Simulation summary

Compound & Space group & System & Functional & Calculated widest DOS gap near the Fermi level E_F [eV] & Calculated E_gap (HOMO-LUMO) [eV] & measured \\
\hline
MgVI4 & R-3m & - & DFT-LDA & 0.823 & 0.823 & - \\
ramsdellite titanium dioxide & Pnma & nickel atom occupying a titanium lattice site (Ni_Ti), 1 of 8 replaced & DD-RSH-CAM & 3.725 & 3.725 & undoped TiO2 (phase not stated): band gap 3.03 eV (0 K, direct) \\